thermal ALD of Cu on Cu(111) from [CuI]3, then chd (doses: 10 Pa for 2 s then 100 Pa for 10 s, with 5 s purges, chd: 1,3-cyclohexadiene) was studied in a mean-field microkinetic model on rev-vdW-DF2 (worse than guessing on published processes) (remark: this model missed its lab check; growth may be false or begin too cold, as the functionals may put it too far downhill; no growth of Cu; growth may be false, as a reactant would probably just condense), where its net Cu growth per cycle (100 °C) equals 0.00 atoms/nm².